* ScCo$_{2}$Ge$_{4}$ (Pnma, no. 62): r²SCAN resistivity times mean free path along worst axis 168 ×10⁻¹⁶ Ω m²
* (VO)$_{2}$F$_{4}$·3H$_{2}$O (C2/c, no. 15): HSE06 sizes of the largest moments within atomic spheres (V) 0.73 μB, sizes of the largest moments within atomic spheres (O) 0.12 μB
* Na$_{2}$ReH$_{9}$ (Pnma, no. 62): r²SCAN electron mass (along b) 1.1 m_e, electron mass (along a) 1.1 m_e, electron mass (along c) 3.0 m_e
* CsCl-type NiGa: r²SCAN unscreened plasma energy of free electrons 7.40 eV, lowest plasmon 17.96 eV, sunlight absorbed by an opaque piece 39 %, daylight through a 10 nm film 34 %, mean interband ε2 from 800 to 2500 nm 1.9
* NbRh8 (I4/mmm): r²SCAN formation energy -0.24 eV/atom
* LiMoS2 (P-1): r2SCAN shifted to the HSE06 gap refractive index at 589 nm (at 7° from a) 3.17, refractive index at 589 nm (nearly perpendicular to the ab plane) 4.37, refractive index at 589 nm (at 6° from b) 5.63
* ZnTeO$_{4}$ (P2/c, no. 13): r2SCAN shifted to the HSE06 gap refractive index at 589 nm (at 21° from a) 2.03, refractive index at 589 nm (along b) 2.07, refractive index at 589 nm (at 25° from c) 2.10
* KNpCl6 (R-3): r2SCAN+rVV10 calculated least direct gap 1.07 eV, calculated band gap with spin-orbit coupling 0.93 eV
* Rb$_{2}$NbCl$_{5}$F (I4mm, no. 107): r2SCAN+rVV10 shifted to the HSE06 gap calculated onset above band gap 1.03 eV, onset of direct absorption at 10 per μm 3.15 eV, direct absorption at 589 nm 0.00 per μm, efficiency of an ideal solar cell 0.5 μm thick by direct absorption 2.3 %
* Zr5C4 (R-3m): r²SCAN mean Bader charge (Zr) 1.67 e, mean Bader charge (C) -2.09 e
* Li2Ca3MgSi2N6 (C2/m): HSE06 calculated band gap 3.92 eV
* Rb$_{2}$PdSb$_{2}$ (Cmcm, no. 63): r2SCAN+rVV10 nearest neighbours (Pd–Sb) 2.67 Å, nearest neighbours (Rb–Pd) 3.36 Å, nearest neighbours (Rb–Sb) 3.65 Å
* YPaS$_{4}$ (C2/m, no. 12): r2SCAN+rVV10 mean Bader charge (Y) 2.03 e, mean Bader charge (Pa) 2.35 e, mean Bader charge (S) -1.10 e
* Na2BaOS (Cmcm): r2SCAN shifted to the HSE06 gap refractive index at 589 nm (along a) 2.01, refractive index at 589 nm (along b) 1.99, refractive index at 589 nm (along c) 2.00
* NiZn$_{13}$ (C2/m, no. 12): r²SCAN elastic constant (C44) 47.7 GPa, elastic constant (C55) 32.4 GPa, elastic constant (C66) 60.5 GPa, elastic constant (C15) -5.7 GPa, elastic constant (C25) 1.6 GPa, elastic constant (C35) 17.3 GPa
* Ba2As2TeO9 (P-1): r²SCAN gap slope with pressure -21.2 meV/GPa, calculated gap slope with log volume 1.01 eV, calculated least direct gap slope with log volume 1.19 eV, hydrostatic bulk modulus 47.6 GPa